formula & symmetry & theory & bulk modulus B [GPa] \\
\hline
vacancy-ordered double perovskite Cs2PtCl6 & Fm-3m & DFT (r2SCAN) & 12 \\
Co2FeGa & Fm-3m & DFT (r2SCAN) & 203 \\
monoclinic Cd$_2$VO$_7$P & Cm & r²SCAN+U & 102 \\
tetragonal RuTa & P4/mmm & DFT (r2SCAN) & 270 \\
Tl2PbF6 & P-3m1 & r²SCAN+rVV10 & 37 \\
rhombohedral LuLiS$_2$ & R$\bar{3}$m & DFT (r2SCAN) & 54 \\
orthorhombic Ir$_2$CrMnO$_5$F$_3$ & Pmn2$_1$ & r²SCAN+U & 181 \\
cubic BiLiCs$_2$F$_6$ & Fm$\bar{3}$m & DFT (r2SCAN) & 38 \\
rhombohedral AlMn$_3$TlO$_8$ & R3m & r²SCAN+rVV10 & 67 \\
rhombohedral VNaCs$_2$F$_6$ & R$\bar{3}$m & r²SCAN+U & 39 \\
monoclinic LuPS & P2$_1$/m & DFT (r2SCAN) & 89 \\
LaPtSb & P63mc & r²SCAN+rVV10 & 97 \\
EuCuScTe3 & Cmcm & r²SCAN+rVV10 & 48 \\
PbGePo2 & R3m & r²SCAN+rVV10 & 35 \\
GdFeSi2 & Cmcm & DFT (r2SCAN) & 115 \\
tetragonal NiW & I4$_1$/amd & DFT (r2SCAN) & 269 \\